Calculated properties

compound; symmetry; case; theory; remark; result; experiment
AgCuF6; R-3, #148; -; LDA; doubtful: it relaxed to a cell whose proportions differ from the given one's by over 8%; enthalpy of formation -1.31 eV/atom; -
ordered Si0.5Ge0.5; I-4m2, #119; -; SCAN; -; "DOS within ~0.2 eV of EF 0.336 states/eV per atom; avg. Fermi velocity vF 13.73 10⁵ m/s"; -
BeHg5S4Te2; P3m1, #156; constrained to the BeCd5S4Te2 lattice; HSEsol; -; calculated VBM–CBM gap 0.00 eV; -
AuCu2GaS4; I-42m, #121; -; MS-PBEl; -; "R(589 nm) 3.262 %; index of refraction n for 589 nm light 1.335; 589 nm extinction coefficient 0.260; index of refraction n for 193 nm light 2.147; 193 nm extinction coefficient 1.425"; -
HNiSe2; Pmn21, #31; -; r2SCAN+rVV10; -; "R(589 nm) 44.20 %; index of refraction n for 589 nm light 2.698; 589 nm extinction coefficient 2.380; index of refraction n for 193 nm light 1.587; 193 nm extinction coefficient 0.890"; -
LaCoGeN; P4/nmm, #129; -; PBEsol+DMFT; -; "largest persistent d-electron local moment in the paramagnet 0.168 μ_B; max. instantaneous d moment 1.399 μ_B; quasiparticle mass enhancement 1.286"; -
ordered TiS0.5Se1.5; -; 2D sheet, constrained to the Sn2SSe3 lattice; r2SCAN; doubtful: the cells may differ in a second way, such as a distortion that only some of them made, so their differences needn't come from the stated change; valence band maximum below the vacuum level 6.13 eV; -
CoFCl; P21/m, #11; moments aligned ↑↑↓↓; rev-vdW-DF2; -; "largest atomic spin magnetic moment 2.446 μ_B; energy referenced to the solution from a parallel initial spin alignment 107.4 meV per Co atom"; -
VNi2Zn3; P4/mmm; on the lattice of NbNi2Zn3; r2SCAN+rVV10; -; DOS within ~0.2 eV of EF 0.578 states/eV per atom; -
Sc8Cd3Ag; C2/m, #12; -; r2SCAN; -; "shortest Sc–neighbor distance in the first coordination shell 3.035 Å; maximum first-shell Sc–neighbour separation r_max 3.331 Å"; -
ZrTa6C7; C2/m, #12; (001) in-plane biaxial strain of +1%; r2SCAN; -; "a-axis length 14.00 Å; lattice parameter b 3.211 Å; lattice constant c 7.761 Å; mass per unit volume 12.96 g/cm^3; avg. NN distance rNN 2.236 Å; shortest Zr–neighbor distance in the first coordination shell 2.305 Å"; -
ZrCrPt6; P4/mmm; -; BEEF-vdW; -; calculated VBM–CBM gap 0.00 eV; -
C5H3I2N; Fmm2, #42; 3 GPa; r2SCAN+D4; -; orientationally averaged effective hole mass (harmonic average) 0.771 m_e; -
ordered VS0.5Se1.5; Pmm2, #25; -; HSE06; -; net magnetic moment μ 0.33 μB per atom; -
YScAl6; P4/mmm, #123; -; r2SCAN; -; "mass per unit volume 3.400 g/cm^3; avg. NN distance rNN 2.907 Å; a-axis length 4.167 Å; lattice constant c 8.320 Å; average Al-site bond length (12 nearest neighbors) 2.945 Å"; -
PbHfO3; I4/m; -; SevenNet-l3i5 (machine-learned potential); -; enthalpy of formation -2.52 eV/atom; -
Cu2ZnGeTe3Se; Amm2, #38; Cm-type order, 42% pairs of dissimilar atoms; PBEsol; -; mean atomic volume 25.3 A^3/atom; -
Ca2LiAuIn4; Amm2, #38; constrained to the Sr2LiAuIn4 lattice; HSE06; -; calculated VBM–CBM gap 0.00 eV; -
HgGe2O5; P-1; -; PBEsol; -; effective mass of electrons 0.24 m_e; -
SrCa5Pt3Li3; Cm, #8; 2 GPa; PBEsol; -; mean atomic volume 25.5 A^3/atom; -
ordered Cd0.25Zn0.75Pt; I4/mmm, #139; -; MACE-MPA-0 (machine-learned potential); -; B0 161 GPa; -
H3CdSI3; P1; -; PET-MAD-S 1.6+D3(BJ) (machine-learned potential); without LO-TO splitting; ω_max(Γ) 2296 cm-1; -
Ca6Sc2O; Fm-3m, #225; -; SevenNet-l3i5 (machine-learned potential); -; lowest zone-center optical phonon frequency (negative if imaginary) 74.68 cm-1; -
monoclinic HfO2; -; (001) in-plane biaxial strain of -2.25%; PBEsol; doubtful; lowest zone-center optical phonon frequency (negative if imaginary) 82.64 cm-1; -
C40 TiSi2; P6222; at 4.5 GPa; WC; -; DOS within ~0.2 eV of EF 0.389 states/eV per atom; -
Nb5W4; I4/mmm, #139; -; PBEsol; -; DOS within ~0.2 eV of EF 0.745 states/eV per atom; -
Sr2TiCrO6; P1, #1; -; r2SCAN; -; largest atomic spin magnetic moment 2.040 μ_B; -
Sc2TiPd; P4/mmm; -; MS2; -; calculated VBM–CBM gap 0.00 eV; -
Ir3AgCu2; P3m1, #156; (10-10) in-plane biaxial strain of +0.5%; r2SCAN; -; mean atomic volume 14.1 A^3/atom; -
Rh8Au; I4/mmm, #139; -; r2SCAN; -; "a-axis length 8.160 Å; lattice constant c 3.834 Å; mass per unit volume 13.27 g/cm^3; avg. NN distance rNN 2.648 Å; shortest Au–neighbor distance in the first coordination shell 2.758 Å; maximum first-shell Au–neighbour separation r_max 2.762 Å"; -
Rb3SF; Pm-3m, #221; -; DSH; -; "calculated direct gap Eg,dir 4.196 eV; median ħω of optical transitions 8.617 eV"; -
Bi2Te3; P-3m1; -1% biaxial strain in the (0001) plane; rev-vdW-DF2; -; "orientationally averaged effective hole mass (harmonic average) 0.221 m_e; strain energy 1.740 meV per atom; average in-plane stress (tensile positive) -0.632 GPa"; unstrained Bi2Te3 (R-3m): hole mass = 0.21 m_e (300 K)